Computed values

With PBEsol, we obtain for the (001) surface of BaSiO3 [P212121] (6.2 Å film) an ionization potential (IP) of 5.1 eV. With vdW-DF-C09, we obtain for AgCuF₆ [R3̄] (remark: doubtful: a missing or small moment may come from starting with too little spin, or none) a maximum spin magnetic moment on a single atom of 0.000 μ_B. Calculations on BaIrO₂ [Cmcm] with vdW-DF-cx yield a computed bandgap energy of 0.0 eV. Calculations on a neutral Sn vacancy (next to 4 S and 2 Se) in a sheet of SnSSe (24-atom cell) with PBEsol yield an ionization potential (IP) of 5.8 eV. With HSE06, we obtain for CdSnAsSb [R3m] (remark: doubtful: it includes the strain energy of another functional's geometry) an enthalpy of formation of -0.1 eV/atom. With PBEsol, we obtain for As substituting for Ga (As_{Ga}) in MgPt₅Ga [P4/mmm] (1 in 4) a density of states N(E) averaged over approximately EF ± 0.4 eV of 0.713 states/eV per atom. With PBEsol, we obtain for SrAuZn₂Ga [Fmm2] a volume per atom of 20 Å^3/atom. Calculations on a (112̄0)-oriented BaZnSn surface [P6₃/mmc] (7.0 Å film) with GAM yield a density of states N(E) averaged over approximately EF ± 0.2 eV of 0.691 states/eV per atom.